First-principles data

crystal & system & theory & shortest bond from adsorbate S to surface Ti [Å] \\
\hline
EtSH adsorbed on bare TiN(100) & coverage 0.86 per nm², intact & vdW-DF2 & 2.80 \\